1. InP:Hg (F-43m, N_Hg = 6.1×10²⁰ cm⁻³, 3.12% of In sites), periodically arranged neutral impurities, cell dimensions from r2SCAN+rVV10 for the undoped crystal, no spin-orbit interaction: r²SCAN (remark: the same calculation in HSE06 missed its lab check) optical band gap widening of the undoped host with the same number of holes in the rigid-band model 0.324 eV, m$_{opt}$ (pristine host, rigid-band model, equal hole density) 0.512 m_e, unscreened Drude plasma frequency of the pure host with equivalent rigid-band hole doping 1.28 eV
2. ZnTe:As (F-43m, N_As = 5.6×10²⁰ cm⁻³, 3.12% of Te sites), periodically arranged neutral impurities, cell dimensions from r2SCAN+rVV10 for the undoped crystal, no spin-orbit interaction: r²SCAN (remark: the same calculation in HSE06 missed its lab check) optical band gap widening of the undoped host with the same number of holes in the rigid-band model 0.290 eV, m$_{opt}$ (pristine host, rigid-band model, equal hole density) 0.522 m_e, unscreened Drude plasma frequency of the pure host with equivalent rigid-band hole doping 1.21 eV